Calculated properties

| Crystal | System | Functional | Remark | Result |
|---|---|---|---|---|
| amorphous SiO2 surface with Si-CH3 species at an areal density of 4.1 nm⁻² | surface C atom (bonded to 3 H, and to O of the adsorbate; 2.7 Å above the adsorbate-free surface's top heavy atom) beside reacted RuO4 (turned into CH3O4Ru (with CH3 from the slab, on Si)), coverage 0.69 per nm² | r²SCAN+rVV10 | one small patch, and a learned potential made the glass; other products may be lower | internuclear distance of the carbon-hydrogen bond 1.09 Å; C–O bond length to the adsorbate 1.42 Å |
| O-precovered Ru(0001) (0.25 ML, hcp sites, 2×2) | C atom (bonded to 3 H and C; one of 3 alike) of intact adsorbed tBuCOOH, coverage 0.99 per nm² | r²SCAN+rVV10 | - | internuclear distance of the carbon-hydrogen bond 1.09 Å; d(C–C) 1.53 Å; height above the topmost non-hydrogen atom of the adsorbate-free surface 4.4 Å |